First-principles data

rev-vdW-DF2 gives interstitial Cl in the subsurface region of the N-terminated ε-TaN (101̄1) surface (1.2 Cl atoms/nm², most stable site 2.15 to 4.3 Å deep) (remark: metastable, as a structure with a displaced host atom lies lower) a lowest of three vibrational eigenfrequencies with only the Cl atom free to move of 493 1/cm, a second lowest of the three Cl normal-mode frequencies in a rigid host of 502 1/cm and a highest of the three Cl normal-mode frequencies in a rigid host of 513 1/cm. rev-vdW-DF2 gives the transition state for diffusion of Cl into the Co/Si-terminated CoSi2(110) surface (1.2 Cl atoms/nm², between its most stable site up to 2.15 Å deep and that 2.15 to 4.3 Å deep) (remark: the saddle leads to a state with a displaced host atom) a lower frequency of the two Cl modes orthogonal to the reaction coordinate in a rigid host of 239 1/cm and a Cl vib. freq. (fixed host, higher of 2 modes ⊥ to path) of 329 1/cm. r2SCAN meta-GGA predicts that an excess chlorine atom in a-Al₆₀Ti₄₀ (in one cell, at the highest saddle of the easiest endless path, with nearby atoms Al 2.24, Ti 2.35, Ti 2.42 Å away) (remark: a learned potential made the glass; no mode is imaginary here, as the unstable one also moves the host) has a vibration frequency of the softest of the three chlorine modes in a static host of 108 1/cm, a middle of the three Cl normal-mode frequencies in a rigid host of 234 1/cm and a highest of the three normal-mode frequencies of chlorine in a rigid host of 314 1/cm. r2SCAN meta-GGA predicts that an extra Cl atom in amorphous Ru72B28 (in one cell, at the most stable site, with nearby atoms Ru 2.32, Ru 2.40, Ru 2.41, Ru 2.49, Ru 2.91, Ru 2.92, Ru 2.93 Å away) (remark: a most stable site has a host atom moved to another place, and a lower one may have been missed; a learned potential made the glass) has a vibration frequency of the softest of the three chlorine modes in a static host of 173 1/cm, a middle of the three Cl normal-mode frequencies in a rigid host of 216 1/cm and a highest of the three normal-mode frequencies of chlorine in a rigid host of 289 1/cm.